Calculated properties

MoCu3 in P63/mmc; DFT-PBEsol; V/N 12 Å3/atom
Ni3Mg in I4/mmm; TM (remark: doubtful: the average over energy may be far from the value at the Fermi level itself, and can even change the other way); density of states within about 0.2 eV of the Fermi energy 1.043 states/eV per atom